Crystal	Space group	System	Method	Remark	Result
m-HfO2 (-111) slab in vacuum (P21/c, 5 cation layers)	-	H2O coverage of 3 per 44 Å² on each side	one-shot HSE06 on r2SCAN+rVV10 orbitals and geometries	not checked against measurements; sensitive to the arrangement of H; the k-mesh can miss a band edge	mean electron affinity χ of the two faces, referenced to the bulk conduction band minimum 1.07 eV
Hf0.5Zr0.5O2 with the monoclinic P21/c structure, Sr acceptors on 3.12% of the cation sublattice, O-site vacancies (1.56%) providing charge compensation	-	on a (111) polar-phase template at +2% epitaxial strain, in its own energetically favored orientation, one Zr16Hf15SrO63 quasirandom configuration	PBEsol	not checked against measurements	calculated band gap (counting any defect levels) 3.62 eV
β-Si3N4	P63/m, No. 176	Mn_{i} migration, path: the lowest for long-range travel along one line, charge 0	PBEsol	the supercell may bias an open shell's anisotropy; not checked against measurements	ΔP_min, lowest principal value of the transition-state elastic dipole tensor less the orientational average of the ground-state one (P > 0 for expansion) -1.7 eV; intermediate principal value of the saddle-point elastic dipole tensor relative to the orientation-averaged ground state (positive = expansive) 1.0 eV; highest principal value of the activation elastic dipole tensor (saddle point minus orientation-averaged ground state, positive for expansion) 4.0 eV
polar orthorhombic (Pca21) ZrO2	-	(001) film at 0% biaxial strain, lowest unconstrained path found for polarization reversal in 32 formula units	r2SCAN+rVV10	not checked against measurements	polarization switching barrier 33.6 meV per formula unit
ordered In0.125Al0.875N	Cm, No. 8	nickel interstitial (Ni_{i}), ordered phase of the alloy	DD-RSH-CAM	a lower state may be missing; this method missed its lab check on levels	PL band width W(300 K) for hole capture by the +1 state 0.79 eV
H abstraction from adsorbed 1,3-CHD by the Mo(111) surface to form cyclo[CH2CHCHCHCHCH]* and H*	-	chd: 1,3-cyclohexadiene	harmonic transition-state theory on rev-vdW-DF2	this method missed its lab check on barriers	log10 of the forward rate coefficient in s⁻¹ at 200 °C 11.4; log10 of the forward rate coefficient in s⁻¹ at 300 °C 11.7; log10 of the forward rate coefficient in s⁻¹ at 400 °C 11.9; log10(k_rev/s⁻¹) at 300 °C, per site at unit coverages 8.6; log10 of the reactive uptake coefficient per gas-surface collision at T = 300 °C 0.0
the gas-phase reaction AlH2Cp → AlH + CpH	-	-	PBE0-D3(BJ)	the same calculation in ωB97M-V missed its lab check	298 K enthalpy of reaction 211.4 kJ/mol; reaction entropy change, ΔS_r, at 298 K and 1 bar 132 J/(mol K)
a-GaZnO (Ga:Zn = 1:1)	-	O atom (neighbours Ga at 1.83 Å (which has 3 O), Ga at 1.85 Å (4 O), Zn at 2.04 Å (4 O); 3.05 Å from the defect) at an O vacancy holding one H (charge 0; as H on metal; the missing O was bonded to 2 Ga and 1 Zn; nearest metals Ga at 1.8 Å, Ga at 2.0 Å, Zn at 2.4 Å, Ga at 3.6 Å and Ga at 3.7 Å)	r2SCAN	a learned potential made the glass; this form is never the stable one in HSE06	s-orbital spin population in the atom's PAW sphere 0.004 electrons; p-orbital spin population in the atom's PAW sphere 0.048 electrons
rutile SnO2	P42/mnm	Zr on Sn's site, charge 0, atom: O with 2 Sn at 2.05 to 2.07 Å and 1 Zr at 2.09 Å, 2.1 Å from the defect	r2SCAN ΔSCF	such values missed their lab check	E_B(O 1s) − E_B(O 1s, perfect crystal) -0.19 eV; initial-state term of ΔE_B(O 1s) (defective minus perfect crystal) -0.20 eV; final-state contribution to the O 1s core-level shift relative to the perfect crystal 0.01 eV
Ru(0001), with a quarter layer of O in hcp hollows (2×2)	-	surface Ru atom (bonded to 9 Ru, and to Cl of the adsorbate; 1.2 Å below the adsorbate-free surface's top heavy atom; one of 3 alike) beside intact adsorbed TiCl4, coverage 0.99 per nm²	PBEsol ΔSCF on r2SCAN+rVV10 geometries	its lab check passed, but had no case like this; partly dissociated, with a bond stretched by over 18%; at best metastable, as a reacted form is lower; a bond of the surface opens	BE(Ru 3d5/2) relative to the Fermi edge with single-line experimental calibration 279.78 eV; Ru 3d5/2 binding energy shift relative to the substrate peak -0.22 eV
4H-SiC(000-1) with bilayer-height steps and H termination away from the reaction site	-	reaction SiCl4(g) → SiCl3* + Cl* (dissociative adsorption; SiCl3 goes to the C atom and Cl to the Si atom) at an atom of a step's edge and a top atom bonded to it (bare Si and bare C), lateral cell area of 2.62 nm²	HSE06-D3(BJ)//r2SCAN+rVV10	r2SCAN+rVV10 missed its lab check on barriers	activation barrier relative to the adsorbed state 0.07 eV; saddle-point energy relative to the separated reactants -0.50 eV; E_a,rev 3.20 eV; overall kinetic barrier (largest cumulative energy climb between any state and a later one) 0.07 eV
amorphous Al2O3 with 7.2 OH per nm²	-	reaction O-H* + SnCl4 → O-SnCl3* + HCl, 1.11 nm² cell, gas at 10 Pa	transition-state theory on HSE06-D3(BJ)//r2SCAN+rVV10	r2SCAN+rVV10 missed its lab check on sticking probabilities; one patch of a glass that a learned potential made; other bonds change too; the adsorbed product is no minimum; the products lie above the transition state; the slab has a lower form	log10 of the site-normalized net reaction rate in s⁻¹ at 150 °C, with competing channels neglected 2.9; log10 of the site-normalized net reaction rate in s⁻¹ at 250 °C, with competing channels neglected 4.1; log10 of the site-normalized net reaction rate in s⁻¹ at 350 °C, with competing channels neglected 4.1; log10 of the site-normalized net reaction rate in s⁻¹ at 450 °C, with competing channels neglected 4.0
the aqueous cleavage of the Si-O bond of SiF2-O in the ring SiF2O(SiH2O)4 (a cluster model of SiO2) by water (helped by H3PO4)	-	3 further explicit waters, etchant at 1 mol/L, associative path	ωB97M-V/SMD//B3LYP-D4	this method missed its lab check	gas-phase electronic component of the free-energy barrier at 25 °C -44.9 kJ/mol; solvation part of ΔG_act (continuum model, T = 25 °C) 30.0 kJ/mol; zero-point correction to the Gibbs free energy barrier at 25 °C 7.7 kJ/mol; thermal enthalpy contribution to ΔG‡ at 25 °C -5.8 kJ/mol; −TΔS contribution to ΔG‡ at 25 °C 73.3 kJ/mol
wurtzite Al0.67Sc0.33N in which Ca replaces 2.08% of the cations and O replaces 2.08% of the anions	-	no applied stress, one SQS realization with cell contents Al31Sc16CaN47O	HSE06	-	piezoelectrically stiffened longitudinal sound velocity along the c axis 8.71 km s⁻¹
a-InGaZnO (In:Ga:Zn = 4:1:1)	-	O atom (of a hydroxyl; neighbours In at 2.11 Å (which has 5 O), In at 2.15 Å (5 O); H at 0.990 Å; 0.99 Å from the defect) at interstitial H (charge +1; as a hydroxyl; nearest metals In at 2.6 Å, In at 2.6 Å, In at 2.7 Å, In at 3.2 Å and In at 3.5 Å), spectrum broadened by 1 eV, photon energies calibrated using the experimental ZnO peak	r2SCAN with a full core hole	such values missed their lab check; a learned potential made the glass; the structure isn't a minimum in HSE06	X-ray absorption onset E_onset at the O K edge (0.25 Mb criterion) 532.78 eV; O K-edge absorption centroid position in the 528–548 eV window 539.39 eV; energy of the 1st of 2 peaks in the oxygen K-edge X-ray absorption spectrum 538.9 eV; photon energy of O K-edge absorption peak 2 of 2 545.3 eV
interstitial H near the interface of nitrided SiO2 on 4H-SiC(11-20)	-	5.3 Å into the 4H-SiC from interface 2, bonded to 1 C + 1 Si at charge +1, bonded to 4 Si at charge -1	HSE06	one site in one model	net spin polarization N↑ − N↓ in charge state 0 1 μB; atomic charge of H in the intrinsic atomic orbital basis, charge state 0 0.02 e; largest atomic Hirshfeld spin population, on H, charge state 0 0.27 μB
gaseous ZrCl(NH2)	-	name: amidochlorozirconium	PBE0-D3(BJ)//ωB97X-D3(BJ)	not checked against measurements; a ground state's spin is unsure	VIE 6.81 eV; adiabatic ionisation energy 6.54 eV; VEA 0.71 eV; EA (adiabatic) 0.81 eV
tetragonal PbTiO3	-	tantalum interstitial (Ta_{i})	HSE06	a lower state may be missing; spin-orbit coupling matters here, and is left out; a less sure level; less sure for a partly filled d or f shell; a charge may not be stable; the host's gap is unsure; the guest may have taken a host atom's site; this method missed its lab check	(4+/3+) transition level above the valence band 2.35 eV; (4+/3+) transition level below the conduction band 0.80 eV; (3+/2+) triple donor level above the valence band 2.50 eV; (3+/2+) triple donor level below the conduction band 0.64 eV
low-density a-InGaZnO4 (ρ = 4.75 g/cm³)	-	In atom (neighbours O at 2.09, 2.10, 2.12, 2.13 and 2.13 Å; nearest metal Ga at 3.19 Å), pristine, quenched model 3	r2SCAN	not checked against measurements; a learned potential made the glass	In 1s BE shift (initial state only) vs. mean In BE of the defect-free film -0.37 eV
one F atom replacing one O atom in amorphous In-Zn oxide (In:Zn atomic ratio 2:1)	-	E_F = E_C, relative to ½F2 and ½O2, O site with In neighbors at 2.05, 2.10, 2.20 and 2.34 Å in the pristine host	HSE06 (relaxed in HSE06)	a learned potential made the glass; not checked against measurements; one site in one model	formation energy at charge +1 -2.10 eV
the reaction Cu(dmap)2* → Cu(CH3N(CH3)CH2CH(CH2)O)(dmap)* + H* on Al-terminated θ-CuAl2(001) precovered with 1.6 dmap per nm²	-	1.83 nm² cell, dmap: 1-dimethylamino-2-propoxide	optB88-vdW//rev-vdW-DF2	the same calculation in rev-vdW-DF2 missed its lab check on clean surfaces' barriers; the surface itself rearranges; the layer rearranges into a higher form than its reference, and a lower one may exist; a lower path, on which other bonds change too, may exist	E_a,app (from the gas-phase reactant) -1.44 eV
Zr2CuSi4	Cmcm, No. 63	geometry optimized at the r²SCAN level, axis convention c < a < b	PBEsol	-	ρλ along the a axis at constant λ 17.2 ×10⁻¹⁶ Ω m²; resistivity–mean free path product for transport along b, constant-λ approximation 52.3 ×10⁻¹⁶ Ω m²; (ρ₀λ)_c, constant mean free path 20.6 ×10⁻¹⁶ Ω m²; resistivity scaling figure of merit ρλ (constant-λ approximation, from orientation-averaged σ) 23.8 ×10⁻¹⁶ Ω m²
free pair of neutral indium and bismuth atoms	-	lowest-lying state found, measured from the free-atom dissociation limit	scalar-relativistic Hartree-Fock	not checked against measurements	interaction energy ΔE_int at 0.4 Å 8859.2 eV; interaction energy ΔE_int at 0.45 Å 6224.1 eV; interaction energy ΔE_int at 0.5 Å 4530.4 eV; interaction energy ΔE_int at 0.6 Å 2568.8 eV; interaction energy ΔE_int at 0.7 Å 1501.1 eV; interaction energy ΔE_int at 0.8 Å 906.5 eV
amorphous In-Zn oxide (In:Zn = 1:1)	-	Zn atom (neighbours O at 1.96, 1.97 and 2.01 Å; H at 1.75 Å; nearest metal Zn at 2.74 Å; 1.75 Å from the defect) at an O vacancy holding one H (charge +1; as H on metal; the missing O was bonded to 1 In and 3 Zn; nearest metals Zn at 1.9 Å, Zn at 2.0 Å, Zn at 2.2 Å, In at 2.4 Å and Zn at 3.0 Å)	r2SCAN ΔSCF	not checked against measurements; a learned potential made the glass; without the cell's charged background, about 0.2 eV higher per unit of positive charge	Zn 2p chemical shift in binding energy, referenced to the average of all Zn sites in the defect-free film 0.46 eV